DFT results

fluorinated anatase TiO2(101), with 5.2 terminal F and 5.2 bridging F per nm², after adsorbing 5.2 HF per nm², 1.16 nm² surface cell by r²SCAN+rVV10 (remark: a rebuilt layer, which a real surface needn't reach; from a provisional projection) -> mean ICOHP of the intact back bonds to F, O before the modification (lifted surface Ti bonded to 1 F of the added atoms) -4.02 eV, mean ICOHP of the intact back bonds to F, O after the modification (lifted surface Ti bonded to 1 F of the added atoms) -3.58 eV
rearranged, fluorinated (10-10) surface of wurtzite ZnO with fluorine on it, after adsorbing 4.5 molecules of HF per square nanometer, 1.34 nm² surface cell by r²SCAN+rVV10 (remark: a rebuilt layer, which a real surface needn't reach; from a provisional projection) -> mean ICOHP of the intact back bonds to F, O before the modification (surface Zn bonded to 1 F of the added atoms) -1.97 eV, mean ICOHP of the intact back bonds to F, O after the modification (surface Zn bonded to 1 F of the added atoms) -1.80 eV